crystal	case	method	remark	result
gas-phase reaction HfMe4 + H2O → HfMe3(OH) + CH4	-	transition-state theory on ωB97M-V//PBE0-D3(BJ)	not checked against measurements; a structure keeps a stray imaginary mode; the reactants first form a complex; the barrier from the reactants' complex may be much higher	log10 of the reaction frequency per molecule (s⁻¹) in 100 Pa of co-reactant at 200 °C 3.6; log10 of the reaction frequency per molecule (s⁻¹) in 100 Pa of co-reactant at 300 °C 3.5; log10 of the reaction frequency per molecule (s⁻¹) in 100 Pa of co-reactant at 400 °C 3.5
the reaction SiBr* + H* → HBr* + Si* on Mo(110)	-	r2SCAN+rVV10//rev-vdW-DF2	not checked against measurements	reaction energy for separately adsorbed reactants and products 1.69 eV
gaseous GaMe2(NSi2H6)	name: (disilylamido)dimethylgallium	B2GP-PLYP-D3(BJ)//ωB97X-D3(BJ)	not checked against measurements	adiabatic ionization energy 8.57 eV; adiabatic electron affinity 0.28 eV; vertical detachment energy of the anion 1.35 eV
transition state for gas-phase ligand exchange between AlH(CH₃)₂ and SiCl₄ to give AlH(CH₃)Cl and SiCl₃CH₃	singlet-state reaction	ωB97X-D3(BJ)	-	Al···C separation in the bond undergoing cleavage 2.04 Å; breaking-bond Al-C MBO 0.70; Si···Cl separation in the bond undergoing cleavage 2.15 Å; breaking-bond Si-Cl MBO 0.88; distance between the Al and Cl atoms of the bond being made 2.33 Å; Al–Cl Mayer bond order (forming bond) 0.51
a-Si₃N₄ with 4.3 NH₂/nm² and 4.3 NH/nm²	surface N atom (bonded to 3 Si, and to Hf of the adsorbate; 2.1 Å below the adsorbate-free surface's top heavy atom) beside the adsorbed product of the step N-H* + HfCl4 → N-HfCl3* + HCl, surface coverage 0.86 nm⁻²	r2SCAN ΔSCF on r2SCAN+rVV10 geometries	its lab check passed, but had no case like this; one small patch, and a learned potential made the glass; the surface is metastable, as it has a lower form; the product may have lower forms	N 1s core-level binding energy (CLBE, from the surface's pre-adsorption vacuum level, aligned to one measured peak) 401.70 eV; N 1s relative binding energy (substrate line set to zero) 0.68 eV; initial-state contribution to the N 1s core-level shift relative to the substrate peak 0.89 eV; final-state relaxation term in BE(N 1s) − BE(substrate N 1s) -0.21 eV
CH₂NH adsorbed on the (110) facet of Al₃Ta with Al as the terminating layer	-	detailed balance with unit sticking on optB88-vdW//rev-vdW-DF2	the same calculation in rev-vdW-DF2 missed its lab check on binding energies	base-10 logarithm of the desorption rate constant in s⁻¹ at 200 °C 1.8; base-10 logarithm of the desorption rate constant in s⁻¹ at 300 °C 4.6; base-10 logarithm of the desorption rate constant in s⁻¹ at 400 °C 6.5
clean (110) surface of RuAl	surface Ru atom (bonded to 6 Al and 4 Ru, and to O and C of the adsorbate; 0.1 Å above the adsorbate-free surface's top heavy atom; one of 4 alike) beside intact adsorbed Cr(CO)6, surface coverage 1.00 nm⁻²	PBEsol ΔSCF on r2SCAN+rVV10 geometries	its lab check passed, but had no case like this; its calibration, in a metal, may not carry over; at best metastable, as a reacted form is lower	Ru 3d5/2 XPS peak position on a Fermi-referenced binding-energy scale calibrated with one measured line 278.99 eV
dissociative electron attachment to gas-phase HfI₂ yielding HfI⁻ + I	-	B2GP-PLYP-D3(BJ)//ωB97X-D3(BJ)	not checked against measurements; includes a large, rough spin-orbit shift	thermochemical threshold at 0 K 3.11 eV
the gas-phase ion-pair formation e⁻ + CuCp(py) → Cu(py)⁺ + Cp⁻ + e⁻	py: pyridine	ωB97M-V//ωB97X-D3(BJ)	not checked against measurements	thermochemical threshold at 0 K 6.86 eV
gas-phase dissociative electron attachment e⁻ + InH(NEtMe) → In(NEtMe) + H⁻	-	B2GP-PLYP-D3(BJ)//ωB97X-D3(BJ)	not checked against measurements	thermochemical threshold at 0 K 0.40 eV
dehydrated amorphous SiO₂ with strained, exposed Si sites and 1.4 free OH/nm²	surface Si atom (bonded to 4 O, and to N of the adsorbate; 1.0 Å below the adsorbate-free surface's top heavy atom) beside intact adsorbed HfCp(NMe2)3, surface coverage 0.69 nm⁻²	r2SCAN on r2SCAN+rVV10 geometries	one small patch, and a learned potential made the glass; the surface is metastable, as it has a lower form; partly dissociated, with a bond stretched by over 18%	Bader atomic charge q(Si) in the electronic ground state 3.19 e; Bader charge of Si with the core hole (hole charge included) 3.25 e
Lu-doped polar orthorhombic Hf₀.₅Zr₀.₅O₂ (Pca2₁) with Lu on 6.25% of cation sites and charge-compensating vacancies on 1.56% of O sites	zero external stress, random alloy modelled by one Hf₁₅Zr₁₅Lu₂O₆₃ SQS	HSE06	not checked against measurements	mean optical dielectric constant 4.48
the gas-phase dissociative electron attachment e⁻ + HfCl4(NHMe2) → HfCl3(NHMe2) + Cl⁻	-	r2SCAN-D4//ωB97X-D3(BJ)	not checked against measurements	thermochemical threshold at 0 K 1.54 eV
the (20-23)[1-210] symmetric tilt grain boundary in hcp Zr	-	r2SCAN	not checked against measurements; r2SCAN puts another bulk phase lower; the work of separation may be too high; may depend on the cell's size	work of separation of the interface 2.98 J/m2
Cu₂O(100) with 5.6 bridging OH per 100 Å² (model for the native oxide on copper)	reaction RuCp2 → Ru(C5H5)* + C5H5* (RuCp2 = bis(cyclopentadienyl)ruthenium), A = 1.43 nm², P = 10 Pa	transition-state theory on HSE06-D3(BJ)//r2SCAN+rVV10	r2SCAN+rVV10 missed its lab check on sticking probabilities; its electronic state is in doubt; the product can fall back, so it assumes a further step that takes 1 s; with estimated vibrations	log10 of the net turnover frequency in s⁻¹ at 150 °C, neglecting competing reactions -35.5; log10 of the net turnover frequency in s⁻¹ at 250 °C, neglecting competing reactions -31.2; log10 of the net turnover frequency in s⁻¹ at 350 °C, neglecting competing reactions -28.3; log10 of the net turnover frequency in s⁻¹ at 450 °C, neglecting competing reactions -26.1
gas-phase CF₃CN fragmenting into CF₂CN and atomic fluorine	parent molecule: trifluoroacetonitrile	CCSD(T)//ωB97X-D3(BJ)	not checked against measurements	BDE(0 K) 5.07 eV